Calculated properties

Within ωB97X-D3(BJ), gaseous NbF5(AsH3) (name: (arsine)pentafluoroniobium) is found to have a largest F-Nb-F angle of 160 degrees.